Calculated properties

[PBEsol] ZnRuPd6 (P4/mmm, No. 123): density of states within about 0.2 eV of the Fermi level = 1.236 states/eV per atom, spin polarisation near the Fermi level = 11.55 %, largest spin moment on one atom = 0.925 μB
[OFR2] Ge7C (Pmm2, No. 25), +3% biaxial (010) strain at constant perpendicular cell length: density of states within about 0.2 eV of the Fermi level = 0.073 states/eV per atom
[r²SCAN+rVV10] PtZn7Cd (Fmm2, No. 42): density of states within about 0.2 eV of the Fermi level = 0.232 states/eV per atom
[PBEsol] V2Sb (I4/mmm): density of states within about 0.2 eV of the Fermi level = 0.945 states/eV per atom, mean Fermi velocity = 3.093 10⁵ m/s
[LDA] Sr (Im-3m), -1.5% biaxial strain in the (111) plane: density of states within about 0.2 eV of the Fermi level = 0.982 states/eV per atom, mean Fermi velocity = 3.330 10⁵ m/s, energy relative to the unstrained cell = 2.642 meV/atom, mean in-plane stress, positive in tension = -0.588 GPa
[r²SCAN+rVV10] Mo3C2 (P4/mbm, No. 127), at the lattice parameters of Mo3B2: density of states within about 0.2 eV of the Fermi level = 0.743 states/eV per atom
[LAK] Ru3Ni (Pmm2): density of states within about 0.2 eV of the Fermi level = 0.975 states/eV per atom, mean Fermi velocity = 3.672 10⁵ m/s
[HSEsol+SOC] MgHfPtZn (P42/mmc, No. 131), +2.4% equibiaxial strain in (001): density of states within about 0.2 eV of the Fermi level = 0.314 states/eV per atom, energy relative to the unstrained cell = 13.11 meV/atom, mean in-plane stress, positive in tension = 5.282 GPa